Co occupying Ti sites at the (011) twin plane in C54 TiSi2 (0.88 solute atoms nm⁻², cell setting with a shortest and c longest) was studied in r2SCAN meta-GGA (remark: not checked against measurements; the solute's site lies off the boundary plane), where its segregation energy from the same sort of site in bulk TiSi2 (negative if bound) at the most stable site equals 0.03 eV.
One N2 molecule in a-C:H with a hydrogen content of 36 at.% (simulation cell C96H54) (transition structure at the limiting constriction of one cell, ring size 17 (all C), centered 1.58 Å from the closest atom of the pristine network, guest–host d_min = 2.01 Å for N···H) was studied in r2SCAN+rVV10 (remark: the glass is a bond-switching model; for the intact gas, which may also react with the glass), where its overall charge on the molecule by Bader partitioning equals -0.10 e, its bond length of the molecule equals 1.115 angstrom, its Δr_max of the host atoms equals 0.63 angstrom and its strain energy of the glass network equals 0.81 eV.
Within r2SCAN+rVV10, a regular Zn-O bond near the interface of amorphous SiO2 on amorphous InGaZnO4 (model 2) (0.1 Å into the amorphous SiO2 from interface 1, total charge 0, reaction: Zn-O + H2O → Zn-OH + H-O) (remark: one path at one site in one model; the start is hardly a minimum; not checked against measurements) is found to have an EIS − E(site⁰) − E(H2O, gas) of 0.19 eV.
A Ga atom (neighbours O at 1.82, 1.83, 1.84 and 1.89 Å; nearest metal Zn at 3.01 Å) in a-In–Ga–Zn–O with cation ratio In:Ga:Zn = 2:1:1 (quenched sample no. 3, free of defects) was studied in LAK ΔSCF on r2SCAN geometries (remark: not checked against measurements; a learned potential made the glass), where its ΔEB(Ga 2p) with respect to the pristine-film Ga average equals -0.22 eV.